Computed values

Ni2Co3S8 in #186; DFT-r2SCAN (remark: metallic, and in good metals electrons carry most of the heat); bulk-to-shear modulus ratio: 2.21; P-wave velocity V_P: 6.05 km s⁻¹; transverse sound velocity: 3.21 km s⁻¹; mean sound speed: 3.59 km s⁻¹; Debye temp.: 434 K; lower limit of lattice thermal conductivity: 1.1 W/(m·K)
Mg4RuIrSn2 in #187, Sn-119 Moessbauer spectrometry; DFT-r2SCAN; site-averaged isomer shift δ_IS (CaSnO3 or SnO2 reference): 1.68 mm/s
MnFe14Si in #65; DFT-r2SCAN; 3d-projected electron count per Mn site in the occupied bands: 5.9; DOS-weighted average of E − E_F over occupied Mn 3d states: -1.74 eV; 3d-projected electron count per Fe site in the occupied bands: 6.8; DOS-weighted average of E − E_F over occupied Fe 3d states: -2.32 eV; 3p-projected electron count per Si site in the occupied bands: 3.3; DOS-weighted average of E − E_F over occupied Si 3p states: -4.45 eV
ScPd8Al2 in Immm; DFT-r2SCAN; C11: 225 GPa; C12: 131 GPa; C13: 130 GPa; C22: 213 GPa; C23: 129 GPa; C33: 197 GPa
TiSnTe2 in #166; r²SCAN+rVV10; electronic density of states at the Fermi level N(E_F): 0.58 per eV per atom
Sc6As2Se3S in C2/m; DFT-r2SCAN; 4p-projected electron count per Se site in the occupied bands: 4.8; DOS-weighted average of E − E_F over occupied Se 4p states: -4.87 eV; 3p-projected electron count per S site in the occupied bands: 4.7; DOS-weighted average of E − E_F over occupied S 3p states: -5.77 eV
LaPS4 in #14; r²SCAN+rVV10; 5d-projected electron count per La site in the occupied bands: 1.7; 4f-projected electron count per La site in the occupied bands: 0.2; occupied La 4f band center relative to the valence band maximum: -1.17 eV; 3p-projected electron count per P site in the occupied bands: 2.8; 3p-projected electron count per S site in the occupied bands: 4.5; occupied S 3p band center relative to the valence band maximum: -2.09 eV
BaIrZnIn2 in #123; DFT-r2SCAN; 5p-projected electron count per Ba site in the occupied bands: 5.9; DOS-weighted average of E − E_F over occupied Ba 5p states: -14.37 eV; 5d-projected electron count per Ir site in the occupied bands: 8.2; DOS-weighted average of E − E_F over occupied Ir 5d states: -3.03 eV; 3d-projected electron count per Zn site in the occupied bands: 10; DOS-weighted average of E − E_F over occupied Zn 3d states: -7.20 eV
Fe2Cl13 in #2; r²SCAN+U+rVV10; energy above the hull (EAH): 75 meV/atom; density ρ: 2.29 g/cm³
LaSnB12 in #225; DFT-r2SCAN; C11: 443 GPa; C12: 30.4 GPa; C44: 66.2 GPa
domeykite (Cu3As); DFT-r2SCAN; electronic density of states at the Fermi level N(E_F): 0.20 per eV per atom
VPd5Au2 in I4/mmm; DFT-r2SCAN; worst-axis ρ_0λ: 19.6 ×10⁻¹⁶ Ω m²
V2MnPd9 in P4/mmm; DFT-r2SCAN; mean atoms-in-molecules (AIM) basin volume for V: 10.1 Å³; mean atoms-in-molecules (AIM) basin volume for Mn: 11.1 Å³; mean atoms-in-molecules (AIM) basin volume for Pd: 16.1 Å³
Ca2Rh2Tl3 in #12; DFT-r2SCAN; mean atomic volume: 23.0 Å3/atom
Sc5Sb2 in #63; DFT-r2SCAN; total magnetic moment per atom: 0.06 μB per atom
Ge3Sb2O9 in P63/m; r²SCAN+rVV10 shifted to the HSE06 gap; long-wavelength limit of the optical refractive index n_∞: 1.86; high-frequency dielectric constant ε_∞: 3.47; index of refraction n for 589 nm light: 1.90; Δn(λ → ∞): 0.050; birefringence (λ = 589 nm): 0.056; V_d: 33
GaAlCrF6 in C2; r²SCAN+U; local magnetic moment on Cr: 3.14 μ_B
Be2Sn2As3P in #5; DFT-HSE06; theoretical E_gap: 1.36 eV
ZrRhPd in #65; DFT-r2SCAN; mean atoms-in-molecules (AIM) basin volume for Zr: 12.7 Å³; mean atoms-in-molecules (AIM) basin volume for Rh: 19.4 Å³; mean atoms-in-molecules (AIM) basin volume for Pd: 16.8 Å³
PdF2 in P21/c; r²SCAN+rVV10; shear modulus: 14.8 GPa; Young's modulus: 39.4 GPa; Poisson's ratio: 0.33; density ρ: 5.96 g/cm³; bulk modulus (K): 27.7 GPa; Ranganathan–Ostoja-Starzewski anisotropy index: 5.7 [experiment: PdF2 (tetragonal, P42/mnm): density = 5.8 g/cm³]
BaGa12Ge4 in #204; DFT-r2SCAN; unscreened Drude plasma frequency ħω_p: 3.37 eV; lowest plasmon excitation energy: 13.31 eV; −ε_1/ε_2 at 633 nm: 0.36; α_s (opaque sample): 29 %; visible light transmittance of a 10 nm film: 15 %; average interband dielectric loss factor ε″ over the 800–2500 nm band: 76
Zr5Ga3S in #193; DFT-r2SCAN; mean atomic volume: 19.3 Å3/atom
NaNbO2 in P63/mmc; DFT-r2SCAN; K_0: 163 GPa
Ag3AsS3 in #15; r²SCAN shifted to the HSE06 gap; theoretical absorption edge offset above E_g: 0.06 eV; direct absorption onset at α = 10 μm⁻¹: 3.01 eV; coefficient of direct absorption for 589 nm light: 0.00 per μm; ideal solar cell efficiency for a 0.5 μm thick absorber with direct absorption only: 8.6 %
Zr2GaN in #194; DFT-r2SCAN; volume-normalised absorption cross-section of a small spherical particle in water over 400–700 nm: 14 μm²/μm³; volume-normalised absorption cross-section of a small spherical particle in water over 700–1350 nm: 5.1 μm²/μm³
Ca2AuAl7 in P4mm; DFT-r2SCAN; imaginary part of the dielectric constant due to interband transitions at 3 eV: 21; imaginary part of the dielectric constant due to interband transitions at 5 eV: 4.3
GaCrSbO6 in #102; r²SCAN+U; Cr quadrupolar coupling magnitude: 35.9 MHz; max. NQR freq. (Cr): 18.2 MHz; electric field gradient V_zz at Sb: 4.58 ×10²¹ V/m²; EFG asymmetry parameter η at the Sb site: 0.26; Sb quadrupolar coupling magnitude: 60.2 MHz; max. NQR freq. (Sb): 17.8 MHz
SrLaRh4 in F-43m; DFT-r2SCAN; imaginary part of the dielectric constant due to interband transitions at 0.5 eV: 47; imaginary part of the dielectric constant due to interband transitions at 0.75 eV: 54; imaginary part of the dielectric constant due to interband transitions at 1 eV: 62; imaginary part of the dielectric constant due to interband transitions at 1.25 eV: 45; imaginary part of the dielectric constant due to interband transitions at 1.5 eV: 40; imaginary part of the dielectric constant due to interband transitions at 2 eV: 17
TiNbC2 in #166; DFT-r2SCAN; unscreened Drude plasma frequency ħω_p: 5.91 eV; smallest principal value of unscreened ħω_p: 5.86 eV; lowest plasmon excitation energy: 23.16 eV; α_s (opaque sample): 49 %; visible light transmittance of a 10 nm film: 41 %; energy width ΔE of the hyperbolic window: 0.00 eV
RbReF8 in P4/nmm; DFT-r2SCAN; nearest-neighbour bond length d(Re–F): 1.89 Å; nearest-neighbour bond length d(Rb–F): 2.98 Å
Au3In2Ga in #15; DFT-r2SCAN; Au 5d contribution to N(E_F) in states per eV per Au atom: 0.088; In 5s contribution to N(E_F) in states per eV per In atom: 0.18; In 5p contribution to N(E_F) in states per eV per In atom: 0.36; Ga 4s contribution to N(E_F) in states per eV per Ga atom: 0.12; Ga 4p contribution to N(E_F) in states per eV per Ga atom: 0.51
ScCr3O9 in #9; r²SCAN+U; mean atoms-in-molecules (AIM) basin volume for Sc: 8.5 Å³; mean atoms-in-molecules (AIM) basin volume for Cr: 8.0 Å³; mean atoms-in-molecules (AIM) basin volume for O: 17.9 Å³